Computed values

When hexagonal ZrNiCuAl (P6_3mc, No. 186) is calculated with r²SCAN+rVV10, the formation energy from the elements is -0.52 eV atom⁻¹.
We ran r2SCAN on Hf2TaSe2Te4 (P3m1) (remark: doubtful: it includes the strain energy of another functional's geometry) and found that its formation energy from the elements is -0.96 eV atom⁻¹.
We ran r2SCAN on orthorhombic In2BiSbS6 (Pmn2_1, No. 31) and found that its formation energy from the elements is -0.59 eV atom⁻¹.
We ran SCAN on tetragonal TaTi2Ru3 (P4/mmm, No. 123) (remark: doubtful: it includes the strain energy of another functional's geometry) and found that its formation energy from the elements is -0.76 eV atom⁻¹.
When GaAl3Sb3As (Pmm2) is calculated with vdW-DF3-opt1, the formation energy from the elements is -0.21 eV atom⁻¹.
When tetragonal YPt3B (P4mm, No. 99) is calculated with BEEF-vdW, the formation energy from the elements is -0.90 eV atom⁻¹.
We ran r2SCAN on Sc4Co (I4/m) and found that its formation energy from the elements is -0.10 eV atom⁻¹.
When Ir2CuPt (Fm-3m) is calculated with r²SCAN+D3(BJ), the formation energy from the elements is 0.35 eV atom⁻¹.
We ran PBEsol on rhombohedral CaPbTe2 (R-3m, No. 166) and found that its formation energy from the elements is -0.99 eV atom⁻¹.
When trigonal CuAu (P-3m1, No. 164) is calculated with LDA (remark: doubtful: it includes the strain energy of another functional's geometry), the formation energy from the elements is 0.11 eV atom⁻¹. In experiments on CuAu (CuAu I, P4/mmm), the formation enthalpy is -17.9 kJ/mol (298 K).
When tetragonal HfRh4Zn2Si (P4/mmm, No. 123) is calculated with TM, the formation energy from the elements is -0.83 eV atom⁻¹.
When hexagonal IrCuAl2 (P6_3mc, No. 186) is calculated with PBEsol, the formation energy from the elements is -0.52 eV atom⁻¹.
When monoclinic Pd2GeO6 (C2/m, No. 12) is calculated with TM (remark: doubtful: it includes the strain energy of another functional's geometry), the formation energy from the elements is -0.86 eV atom⁻¹.
We ran PET-MAD-S 1.6+D3(BJ) (machine-learned potential) on tetragonal BeZnSnSiAs4 (I-4, No. 82) and found that its formation energy from the elements is -0.25 eV atom⁻¹.
When orthorhombic ordered Hf0.5Zr0.5GeSb (Imma, No. 74) is calculated with PET-OMAD-S (machine-learned potential), the formation energy from the elements is -0.63 eV atom⁻¹.
When rhombohedral Sr3Bi2Se6 (R-3m, No. 166) is calculated with r²SCAN+D3(BJ), the formation energy from the elements is -1.49 eV atom⁻¹.
When orthorhombic Sr2HfO4 (Pbam, No. 55) is calculated with r²SCAN+rVV10, the formation energy from the elements is -3.48 eV atom⁻¹.
We ran HSE06 on trigonal SnZn3SSe3 (P3m1, No. 156) and found that its formation energy from the elements is -0.68 eV atom⁻¹.
When rhombohedral Li2NbBiO6 (R-3, No. 148) is calculated with r²SCAN+D3(BJ)-ATM, the formation energy from the elements is -2.07 eV atom⁻¹.
We ran optB86b-vdW on HgAt2 (P42/nmc) and found that its formation energy from the elements is -0.34 eV atom⁻¹.
We ran r²SCAN+rVV10 on ScIrCo4 (F-43m) and found that its formation energy from the elements is -0.26 eV atom⁻¹.
We ran vdW-DF3-opt1 on rhombohedral ordered Sn0.25Ge0.375Si0.375 (R3m, No. 160) (remark: doubtful: it includes the strain energy of another functional's geometry) and found that its formation energy from the elements is 0.10 eV atom⁻¹.
When orthorhombic Nb2VAu (Ama2, No. 40) is calculated with HSE06 (remark: doubtful: it includes the strain energy of another functional's geometry), the formation energy from the elements is -0.16 eV atom⁻¹.
We ran optB88-vdW on monoclinic Hf6Al3CN2 (C2/m, No. 12) (remark: doubtful: it includes the strain energy of another functional's geometry) and found that its formation energy from the elements is -1.11 eV atom⁻¹.